Simulation summary

Calculations on the (100) surface of Sr2HfSnO6 (I4/m) (11.4 Å film) with revPBE yield a conduction band minimum below the vacuum level of 2.8 eV. Calculations on wurtzite beryllia (10-10) (P6<sub>3</sub>mc, hexagonal) (9.3 Å thin film) with LDA yield a conduction band minimum below the vacuum level of 0.7 eV. Experiment gives BeO (P63mc) an electron affinity of 1.5 eV. Calculations on AlB<sub>2</sub>N<sub>3</sub> (100) (Imm2, orthorhombic) (5.5 Å thin film) with HSEsol yield a conduction band minimum below the vacuum level of 2.8 eV. Calculations on wolframite-type indium orthotantalate (010) (11.6 Å thin film) with HSE06@PBE yield a conduction band minimum below the vacuum level of 3.5 eV. With r2SCAN, we obtain for a sheet of HfZrPtS6 a conduction band minimum below the vacuum level of 5.0 eV. Calculations on the (100) facet of stishovite (silicon dioxide) (P4<sub>2</sub>/mnm, tetragonal) (10.6 Å thin film) with PBEsol yield a conduction band minimum below the vacuum level of 4.1 eV. In experiments on SiO2 (phase not stated), the electron affinity is 0.9 eV. With HSE06@PBE, we obtain for the (110) surface of SnS (Pnma) (9.4 Å film) a conduction band minimum below the vacuum level of 4.2 eV. As measured, SnS (Pnma) has an electron affinity of 3.65 eV (single crystal, 300 K, XPS and IPES). With HSE06@PBE, we obtain for aluminium monoxycarbide (11-20) (P-6m2, hexagonal) (5.1 Å thin film) a conduction band minimum below the vacuum level of 2.6 eV. With rev-vdW-DF2, we obtain for a two-dimensional structure of β-H<sub>2</sub>NiO<sub>2</sub> (3 monolayers) a conduction band minimum below the vacuum level of 1.7 eV. Calculations on chalcopyrite cadmium germanium diarsenide (110) (I-42d, tetragonal) (4.2 Å thin film) with PBEsol yield a conduction band minimum below the vacuum level of 4.4 eV. With PBEsol, we obtain for hafnium titanate (100) (C2/m, monoclinic) (10.1 Å thin film) a conduction band minimum below the vacuum level of 3.7 eV. Calculations on sulfur on the phosphorus site in a sheet of AgBiClP (biaxial strain ε<sub>∥</sub> = +1%, S doping level 25%) with LAK (remark: doubtful) yield a conduction band minimum below the vacuum level of 3.7 eV.